ScSbSe3 in P21/m, Se on Sb's site; r2SCAN+rVV10 with HSE06 band edges; acceptor ionization energy (0/−1) 0.03 eV; (0/−1) level's depth below the conduction band minimum 1.10 eV; (−1/−3) level relative to the valence band maximum 0.19 eV; (−1/−3) level's depth below the conduction band minimum 0.94 eV
β-TaON in P21/c, (100) surface, ending in O over Ta; r2SCAN; offset of occupied surface levels above the VB edge 0.28 eV; direction-averaged surface stress (tensile positive) 0.7 N/m
orthorhombic C5H5AgClN3O3 in P2_12_12, #18, V(N), Wyck. 4c, x/a = 0.07, y/b = 0.65, z/c = 0.17; r2SCAN+rVV10 with HSE06 band edges; (+1/0) level relative to the valence band maximum 0.82 eV; donor ionization energy (+1/0) 2.90 eV; acceptor ionization energy (0/−1) 2.61 eV; (0/−1) level's depth below the conduction band minimum 1.11 eV
hexagonal DyCuGe(0001) slab in P6_3mc, #186, outermost layer half a plane of Dy, subsurface Cu; r2SCAN; work function 2.29 eV
MgTi0.25Ge0.75O3 in R-3, #148, random mixed crystal; HSE06; computed electronic band gap Eg with SOC included 5.42 eV
tetragonal AgHg2AlTe4 in I-42m, #121, V(Hg), growth conditions giving the lowest defect formation energy; r2SCAN+rVV10 with HSE06 band edges; energy of formation for net charge +4 with the electron chemical potential at the VBM 2.33 eV; energy of formation for net charge +3 with the electron chemical potential at the VBM 2.03 eV; energy of formation for net charge +2 with the electron chemical potential at the VBM 1.94 eV; energy of formation for net charge +1 with the electron chemical potential at the VBM 1.55 eV; energy of formation for net charge 0 with the electron chemical potential at the VBM 1.37 eV; energy of formation for net charge -2 with the electron chemical potential at the VBM 1.75 eV
beta-Si3N4 in P63/m, Al on Si's site next to Al on Si's site; r2SCAN; Eb (Al(Si)^{-1} + Al(Si)^{0} → (Al(Si)-Al(Si))^{-1}, isolated defects minus complex) 0.16 eV; Eb (Al(Si)^{-1} + Al(Si)^{-1} → (Al(Si)-Al(Si))^{-2}, isolated defects minus complex) -0.73 eV
tetragonal Ti2Rh(101) slab in I4/mmm, #139, outermost layer Ti, subsurface Rh; r2SCAN; work function 3.31 eV
orthorhombic TlTaS3 in Pnma, #62, H(i); HSE06; (+1/0) level relative to the valence band maximum 1.09 eV; donor ionization energy (+1/0) 0.00 eV
orthorhombic Y2TiO5 in Pnma, F on O's site, site 4c at 0.49 0.25 0.11; r2SCAN with HSE06 band edges (remark: further charges may be stable); (+1/0) level relative to the valence band maximum 4.31 eV; donor ionization energy (+1/0) 0.88 eV
cubic ordered Cd0.125Zn0.875Se in F-43m, #216, V(Se), Wyckoff position 16e at (0.87, 0.87, 0.87); r2SCAN with HSE06 band edges (remark: further charges may be stable); zero-phonon line (ZPL) for hole capture at q = +1 1.32 eV; relaxation energy E_rel (hole capture, initial charge +1) 1.04 eV; ⟨ħω⟩ (h⁺ capture, initial q = +1) 10 meV; lower bound on the HR factor for hole capture at charge +1 99.9; ΔEb (classical, nonradiative hole capture, q = +1) 0.02 eV
rhombohedral K8At5Br3 in R-3m, #166, Li(i), growth conditions giving the lowest defect formation energy; r2SCAN+rVV10 with HSE06 band edges; defect formation energy with EF halfway between the VBM and CBM -0.78 eV
monoclinic NaY(PO4)F(110) slab in C2/m, #12, outermost layer F, subsurface O, from the bulk band edges; r2SCAN; electron affinity (EA) 0.65 eV
CuIn0.733Sc0.267O2 in R-3m, random alloy; r2SCAN; formation energy from the elements -1.65 eV atom⁻¹
monoclinic Sn3(P2O7)2(11-1) slab in P2_1/c, #14, outermost layer O, subsurface SnO, P and SnO; r2SCAN; specific surface energy 0.22 J m⁻²
CuAu-I ordered In0.5Ga0.5As, (Si(In) + V(As)) complex, ordered alloy; r2SCAN (remark: the host may rearrange around Si_In–v_As(0)); (+2/0) level relative to the valence band maximum 0.21 eV
ZnO, O migration by the vacancy mechanism, wurtzite, charge +2; RPA+ on HSE06's orbitals (remark: not checked against measurements); activation energy for one hop over the second-shortest distance (3.24 Å) 1.33 eV
hexagonal Ba3(BO3)P(0001) slab in P6_3/mmc, #194, outermost layer half a plane of P, subsurface Ba, from the bulk band edges; r2SCAN; electron affinity (EA) 2.53 eV
rhombohedral MgGa2Se2S2 in R-3m, #166, H(i), growth conditions giving the lowest defect formation energy; r2SCAN+rVV10 with HSE06 band edges; energy of formation for net charge +1 with the electron chemical potential at the VBM -0.13 eV; energy of formation for net charge -1 with the electron chemical potential at the VBM 3.66 eV
Cu2Hg0.25Co0.75SnS4 in I-42m, random alloy; r2SCAN; atomic volume 19.8 Å³/atom
ZrP2O6F2 in P-3m1, (0001) surface, ending in F over P; r2SCAN+rVV10; shift of the outer F atoms toward the vacuum, relative to the slab midplane 0.01 Å
orthorhombic YIrSn(210) slab in Pnma, #62, outermost layer Ir, subsurface Y; r2SCAN; shift of the outer Ir atoms toward the vacuum, relative to the slab midplane -0.39 Å
CrSi2-type NbGe2(0001) slab, outermost layer NbGe2, subsurface NbGe2; r2SCAN; work function 4.31 eV
orthorhombic BaGa2Se4 in Cccm, #66, vanadium on the Ga site; r2SCAN+rVV10 with HSE06 band edges; (+1/0) level relative to the valence band maximum 0.83 eV; donor ionization energy (+1/0) 1.98 eV; acceptor ionization energy (0/−1) 2.49 eV; (0/−1) level's depth below the conduction band minimum 0.32 eV
GaN, (C(N) + Sn(Ga)) complex; r2SCAN; Eb (C(N)^{0} + Sn(Ga)^{+1} → (C(N)-Sn(Ga))^{+1}, isolated defects minus complex) 0.31 eV; Eb (C(N)^{-1} + Sn(Ga)^{+1} → (C(N)-Sn(Ga))^{0}, isolated defects minus complex) 0.83 eV
orthorhombic BaSm2S4(100) slab in Pnma, #62, outermost layer Ba, subsurface S; r2SCAN+rVV10; shift of the outer Ba atoms toward the vacuum, relative to the slab midplane -0.31 Å
BiTeI in P21/m, interstitial H; DD-RSH-CAM; (+1/−1) level relative to the valence band maximum 1.30 eV; (+1/−1) level's depth below the conduction band minimum 0.51 eV
monoclinic Mg2C3 in C2/m, #12, P(C), Wyckoff 4i, at 0.2 0 0.24 in direct coordinates; r2SCAN with HSE06 band edges (remark: further charges may be stable); zero-phonon line (ZPL) for hole capture at q = -1 1.20 eV; relaxation energy E_rel (hole capture, initial charge -1) 0.66 eV; ⟨ħω⟩ (h⁺ capture, initial q = -1) 66 meV; lower bound on the HR factor for hole capture at charge -1 10.0; ΔEb (classical, nonradiative hole capture, q = -1) 0.11 eV; PL peak position for radiative hole capture by the -1 charge state 0.55 eV
monoclinic Y2Sc3Rh2(010) slab in C2/m, #12, outermost layer Y2Sc3Rh2, subsurface Y2Sc3Rh2; r2SCAN; shift of the outer Y atoms toward the vacuum, relative to the slab midplane 0.10 Å; shift of the outer Rh atoms toward the vacuum, relative to the slab midplane -0.39 Å
Bi7Nb3O18 in P1, Pb on Bi's site, site 1a at 0.91 0.71 0.41, in the growth that favours it most; r2SCAN with HSE06 band edges; energy of formation for net charge -1 with the electron chemical potential at the VBM 1.84 eV
monoclinic YBi15O24 in Pm, #6; r2SCAN; nearest-neighbour Bi–O distance 2.06 Å; nearest-neighbour Y–O distance 2.12 Å
cubic Cr3Al(110) slab in Pm-3n, #223, outermost layer half a plane of Al, subsurface 2 Cr; r2SCAN; work function 4.11 eV